Computed values

| crystal | space group | system | theory | result |
|---|---|---|---|---|
| Zr8O2N7 | R-3m | (0001) surface | r2SCAN meta-GGA | surface energy 0.15 J/m^2 |
| Lu8O11 (3-11) surface | P1, no. 1 | - | r2SCAN meta-GGA | surface energy 1.09 J/m^2 |
| Zn5Al3CrTa3N12 | Pc | - | r2SCAN meta-GGA | shear modulus μ 68 GPa; Young's modulus 181 GPa |
| Mn8Pt7Be | I4/mmm, no. 139 | - | r2SCAN meta-GGA | shear modulus μ 81 GPa; Young's modulus 209 GPa |